Nb2O5 in Pmmn, orthorhombic | DD-RSH-CAM | calculated band gap: 4.65 eV; vs expt.: Nb2O5 (phase not stated): band gap = 3.4 eV (n-type)
Al4PtNi in Cmmm, orthorhombic | DFT (LDA) | calculated band gap: 0.00 eV